Simulation summary

With B3LYP-D4/C-PCM, we obtain for transition state 2 of the Ga(OH)2(H2O)-AsH2 + OH⁻ reaction in aqueous solution (Ga–As scission, cluster model of GaAs) (1 further explicit water, etchant at 1 mol/L, hydrolysis; at this point: H transfer) a Ga-As distance (bond to the leaving group) of 4.206 Å and a magnitude of the imaginary frequency of 1106 cm-1.
With r²SCAN+rVV10, we obtain for polar orthorhombic (Pca21) Hf0.5Zr0.5O2 with Cd on 3.12% of the cation sites and compensating vacancies on 1.56% of the O sites (stress-free, one quasi-random Zr16Hf15CdO63 cell) (remark: not checked against measurements) a lattice constant a of 5.250 Å, a lattice constant b of 5.042 Å and a lattice constant c of 5.082 Å.
Calculations on (dimethylamino)trimethylsilane adsorbed on bare tungsten(110) (supercell area of 1.13 nm²) with RPBE//r²SCAN+rVV10 (remark: not checked against measurements) yield a molecular adsorption energy (negative if bound) of 0.54 eV.
Calculations on the reaction Ti(N(CH3)2)(Cp)* → Ti(N(CH3)2)* + (Cp)* on Si/Ti-terminated C54-TiSi2(131) (axes a < b < c) with rev-vdW-DF2 (remark: a much lower path may exist; the saddle is mainly another motion than the bond's breaking) yield a Ti-C distance in the transition state (breaking bond) of 2.32 Å, a magnitude of the transition state's imaginary frequency (rigid slab) of 32 cm-1, a net Bader charge on the adsorbate in the transition state of 0.29 e and a zero-point correction to the forward barrier of -0.07 eV.